Computed values

[r²SCAN] low-density a-InGaZnO4 model with ρ = 5.53 g·cm⁻³, Zn atom (bonded to 4 O; 2.68 Å from the defect) at an O vacancy holding two H (charge +2; as one H on metal and a hydroxyl; the missing O was bonded to 2 In and 1 Zn; nearest metals In at 2.1 Å, In at 2.1 Å, Zn at 2.6 Å, Zn at 3.6 Å and Zn at 3.6 Å) (remark: such values missed their lab check; a learned potential made the glass): C_Q(⁶⁷Zn) = 26.8 MHz, electric-field-gradient (EFG) asymmetry η = 0.33